Calculated properties

AuNi$_2$AgCs$_4$O$_8$ (Cm), element: Ni
functional: PBEsol+U+V (U and V by linear response)
PBEsol+U+V band gap: 1.84 eV

Na4Mg2CrSiO8 (P1), element: Cr
functional: PBEsol+U+V (U and V by linear response)
PBEsol+U+V band gap: 2.89 eV